DFT results

Compound & Symmetry & Functional & Result \\
\hline
tetragonal Cs₂GeI₄ & I4/mmm, no. 139 & r2SCAN+rVV10 & hull distance 14 meV per atom; cohesive energy per atom 2.80 eV atom⁻¹; mass density 4.36 g cm⁻³; formation energy per atom including spin-orbit coupling -1.154 eV atom⁻¹ \\
tetragonal NaLa₅S₈ & I4̄, no. 82 & r2SCAN & effective mass of conduction electrons within the a–b plane 0.73 m_e; conduction-band effective mass along c 1.2 m_e \\